First-principles data

compound, case, functional, remark, result
bare TiN(100) vs. amorphous SiO2 (4.1 OH nm⁻²), "initial uptake of tricarbonyl(trimethylenemethane)ruthenium after the inhibitor benzenethiol (100 Pa; a layer with a one-molecule gap in each cell wherever it stays), precursor pressure at the surface 10 Pa", transition-state theory on r²SCAN+rVV10 (no better than guessing on published processes), "this method missed its lab check on sticking probabilities; first steps on ideal surfaces, not a film's selectivity; one patch of a glass that a learned potential made; the limits are for a further step that takes 1 s or no time; the reference surface relaxed to a lower form; the slab has a lower form; this approach missed its lab check on selectivity; uptake on TiN(100) is rough", lower bound on log₁₀(r_TiN(100)/r_SiO2) at 250 °C -4.0; lower bound on log₁₀(r_TiN(100)/r_SiO2) at 350 °C -3.9; log10(r_TiN(100)/r_SiO2) upper bound (250 °C) -2.5; log10(r_TiN(100)/r_SiO2) upper bound (350 °C) -0.7
two-atom system of uncharged Sn and Ir in free space, "lowest electronic state found, classical scattering, repulsive part of the potential, vs. center-of-mass energy", scalar-relativistic LDA, not checked against measurements, momentum-transfer cross section at 100 eV 5.51 Å²; momentum-transfer cross section at 300 eV 3.67 Å²; momentum-transfer cross section at 1000 eV 2.13 Å²; momentum-transfer cross section at 3000 eV 1.20 Å²
"hydroxylated α-cristobalite SiO2(101) (single silanols, 4.9 OH/nm²)", "band of the umbrella of CH3 bonded to Ga (2 modes per cell) at the reacting site after the step O-H* + GaMe3 → O-GaMe2* + CH4, slab model with a cell area of 1.6 nm²", GGA-PBEsol, "not checked against measurements; the product may have lower forms; rough, from few k-points", IR intensity per cell summed over both in-plane directions 14 km/mol
elementary step SiF3* + * → SiF2* + F* on CoSi2(111) with Si termination, -, RPBE//rev-vdW-DF2, not checked against measurements, ΔE_rxn (species adsorbed separately) 0.52 eV